Q: What does PBE give for a (0001)-oriented C40 chromium disilicide surface (film thickness 8.5 Å) (remark: doubtful)?
A: The average distance from each atom to its closest neighbor is 2.395 Å, the vertical distance between the film's topmost and bottommost nuclei is 6.466 Å and the minimum distance between any two atoms is 2.338 Å.

Task: estimate the PBEsol result for a (010) thin film of Cu2Ni (thickness ≈ 11 Å, Al substituted for the outermost Cu).
Answer: average distance from each atom to its closest neighbor 2.421 Å, thickness excluding van der Waals radii 8.921 Å and distance from a substituted site to the nearest host atom in the film 2.364 Å

Task: estimate the PBEsol result for the (111) surface of Fe3Ge in Pm-3m (8.3 Å film).
Answer: average distance from each atom to its closest neighbor 2.497 Å, vertical distance between the film's topmost and bottommost nuclei 6.651 Å and minimum distance between any two atoms 2.482 Å

Q: What does rev-vdW-DF2 give for a 2D form of orthorhombic tin(II) selenide in Pnma (3-layer)?
A: The average distance from each atom to its closest neighbor is 2.756 Å, the thickness excluding van der Waals radii is 14.59 Å and the avg. interlayer spacing is 5.835 Å.

Q: What does PBE give for a (10-11)-oriented hexagonal close-packed metallic rhodium surface (film thickness 10.4 Å)?
A: The average distance from each atom to its closest neighbor is 2.663 Å, the vertical distance between the film's topmost and bottommost nuclei is 8.518 Å and the minimum distance between any two atoms is 2.646 Å.

Q: What does PBE give for a (010)-oriented Ti7ZrN4 surface in Amm2 (film thickness 10.5 Å)?
A: The average distance from each atom to its closest neighbor is 2.058 Å, the vertical distance between the film's topmost and bottommost nuclei is 9.557 Å and the minimum distance between any two atoms is 1.992 Å.

Task: estimate the PBE result for a (100)-oriented NiRu2Si6 surface in Immm (film thickness 3.9 Å).
Answer: average distance from each atom to its closest neighbor 2.331 Å, vertical distance between the film's topmost and bottommost nuclei 2.261 Å and minimum distance between any two atoms 2.297 Å

Q: What does PBE give for the (001) surface of rock-salt CsCl in Fm-3m (7.1 Å film)?
A: The average distance from each atom to its closest neighbor is 3.452 Å, the vertical distance between the film's topmost and bottommost nuclei is 3.489 Å and the minimum distance between any two atoms is 3.452 Å.

Q: What does PBEsol give for the (100) surface of Al2BP3 in I-4m2 (7.2 Å film)?
A: The average distance from each atom to its closest neighbor is 2.157 Å, the vertical distance between the film's topmost and bottommost nuclei is 5.846 Å and the minimum distance between any two atoms is 1.926 Å.

Task: estimate the PBE result for a (110)-oriented rock-salt hafnium mononitride surface (film thickness 11.3 Å).
Answer: average distance from each atom to its closest neighbor 2.208 Å, vertical distance between the film's topmost and bottommost nuclei 9.477 Å and minimum distance between any two atoms 2.151 Å

Q: What does r²SCAN give for the (11-20) surface of potassium hexafluoroarsenate(V) in R-3 (film thickness 3.7 Å)?
A: The average distance from each atom to its closest neighbor is 1.862 Å, the vertical distance between the film's topmost and bottommost nuclei is 2.451 Å and the minimum distance between any two atoms is 1.740 Å.

Q: What does PBEsol give for a (010)-oriented sodium bismuth disulfide surface in Fdd2 (film thickness 11.6 Å)?
A: The average distance from each atom to its closest neighbor is 2.683 Å, the vertical distance between the film's topmost and bottommost nuclei is 8.977 Å and the minimum distance between any two atoms is 2.519 Å.

Q: What does PBEsol give for a (100)-oriented CdMg2O3 surface in C2/m (film thickness 6.6 Å)?
A: The average distance from each atom to its closest neighbor is 2.121 Å, the vertical distance between the film's topmost and bottommost nuclei is 4.556 Å and the minimum distance between any two atoms is 2.030 Å.

Q: What does PBEsol give for the (10-10) surface of MnCu in R-3m (5.6 Å film) (remark: doubtful)?
A: The average distance from each atom to its closest neighbor is 2.345 Å, the vertical distance between the film's topmost and bottommost nuclei is 4.607 Å and the minimum distance between any two atoms is 2.178 Å.

Task: estimate the PBEsol result for the (0001) surface of TaGe2 in P6222 (11.2 Å film) (remark: doubtful: the cell's symmetry or starting geometry may have kept it from a lower structure).
Answer: average distance from each atom to its closest neighbor 2.603 Å and minimum distance between any two atoms 2.551 Å

Task: estimate the PBE result for a (11-20)-oriented CdSnSeTe surface in R3m (film thickness 4.3 Å).
Answer: average distance from each atom to its closest neighbor 2.690 Å, vertical distance between the film's topmost and bottommost nuclei 2.796 Å and minimum distance between any two atoms 2.613 Å